Simulation summary

formation of [ZnCl]⁻ together with rearranged [OAc]⁺ by electron impact on ZnCl(OAc)(g); ωB97M-V//ωB97X-D3(BJ) (remark: not checked against measurements); Eth (thermochemical, 0 K) 9.88 eV
bare α-Al2O3(0001), I atom (bonded to Al of the surface) of reacted TiI4 (split into I3Ti (on Al and O) and I (on Al)), coverage 0.73 per nm²; r²SCAN ΔSCF on r²SCAN+rVV10 geometries (remark: not checked against measurements; other products may be lower); core-level I 3d5/2 binding-energy shift (relative to I bonded to Ti in gaseous titanium tetraiodide) -2.58 eV; initial-state part of the I 3d5/2 shift (relative to I bonded to Ti in gaseous titanium tetraiodide) -2.34 eV; final-state (screening) part of the I 3d5/2 shift (relative to I bonded to Ti in gaseous titanium tetraiodide) -0.24 eV
amorphous InGaZnO₄ (a-InGaZnO₄), Zn atom (bonded to 4 O; 3.57 Å from the defect) at an O vacancy (charge +2; the missing O was bonded to 1 In, 1 Ga and 1 Zn; nearest metals Ga at 2.1 Å, Zn at 2.1 Å, In at 2.5 Å, Ga at 3.0 Å and Zn at 3.4 Å); DFT (r2SCAN) (remark: not checked against measurements; a learned potential made the glass; without the cell's charged background, about 0.2 eV higher per unit of positive charge; with the core hole its sign may differ); initial-state Zn 1s core-level binding energy shift relative to the Zn average in the defect-free film 0.07 eV; ΔEB(Zn 1s, initial state) with respect to the same site in the defect-free cell 0.02 eV
[Ga(C₁₀H₁₂N₂O₈)]⁻ dissolved in water, octahedral, singlet, ligand bound by 2 amine N and 4 carboxyl O; ligand, in any protonation state: ethylenediaminetetraacetate; B3LYP-D4/C-PCM with 12 explicit outer waters (remark: a structure keeps a stray imaginary mode); mean gallium–carboxyl oxygen bond length 1.975 angstrom; average distance from gallium to the coordinated amino nitrogen 2.130 angstrom; H-bond count with outer waters (solute as donor) 0.00; nHB accepted from outer-shell waters 8
Al(C₂H₅)₃Cl* + RuCl(CO)₃* → Al(C₂H₅)₂Cl* + Ru(C₂H₅)Cl(CO)₃* on RuAl(100) (Al termination); optB88-vdW//rev-vdW-DF2 (remark: the same calculation in rev-vdW-DF2 missed its lab check; a pose with a barely broken bond is lower; the barrier may be too low, as DFT didn't follow the whole path; the barrier may be far too high, as the path may not begin at the reactant's lowest pose; an earlier saddle may be higher); activation energy relative to the separately adsorbed reactants 2.19 eV
gas-phase dissociative electron attachment e⁻ + Et2S2 → CH3CH2SSCH2⁻ + CH3, parent molecule: diethyl disulfide; CCSD(T)//ωB97X-D3(BJ) (remark: not checked against measurements); Eth (thermochemical, 0 K) 1.91 eV
otherwise H-covered Si(001)-(2×1) with SB steps (rebonded), reaction GeH3SiH3(g) → GeH2SiH3* + H* (dissociative adsorption) at two neighbouring rebonded atoms at a step's foot (bare Si and bare Si), surface supercell of 4.73 nm²; r²SCAN+rVV10; new Ge-Si bond length in the product 2.38 angstrom; new H-Si bond length in the product 1.49 angstrom
SiH₃SiHSiH₃ on Si-terminated MnP-type RhSi(011), axes b < a < c; rev-vdW-DF2 (remark: this method missed its lab check; an adsorbate has partly split); reaction energy of formation from gaseous SiH₄ and gaseous H₂ -1.84 eV
Mo(110)-(2×1) with 0.5 ML of O in threefold hollow sites, surface Mo atom (bonded to 2 O and 10 Mo, and to O of the adsorbate; 1.1 Å below the adsorbate-free surface's top heavy atom) beside intact adsorbed iPrOH, adsorbed at a surface density of 0.89 × 10¹⁴ per cm²; r²SCAN ΔSCF on r²SCAN+rVV10 geometries; Mo 3d5/2 core-level binding energy (CLBE, Fermi-level reference, aligned to one measured peak) 228.37 eV; binding energy offset of the molybdenum 3d5/2 photoemission peak from the substrate's own peak 0.47 eV; initial-state term of ΔEB(Mo 3d5/2) relative to the substrate line 0.55 eV; final-state contribution to the Mo 3d5/2 core-level shift relative to the substrate peak -0.08 eV
gaseous AlCl3(thf), name: trichloro(tetrahydrofuran)aluminium; ωB97M-V//ωB97X-D3(BJ) (remark: not checked against measurements; the ion is at best metastable); vertical detachment energy of the anion (weakly bound fragments) 2.72 eV
N₂(ads) on a-HfO₂, OH site density 6.7 /nm², 0.84 intact molecules per nm²; RPBE-D3//r²SCAN+rVV10 (remark: not checked against measurements; one small patch, and a learned potential made the glass); adsorption energy (negative if bound) -0.22 eV
a 4-atom Sn cluster on graphene, lowest flat-lying form; r²SCAN+rVV10; smallest Sn-Sn separation within the cluster 2.82 angstrom; shortest distance to a surface C atom 3.49 angstrom; net Bader charge of the cluster 0.08 e; total Hirshfeld spin moment of the cluster 0.0 μ_B; metal–support adhesion energy of the whole cluster, with the free cluster held in its adsorbed shape (positive if bound) 0.72 eV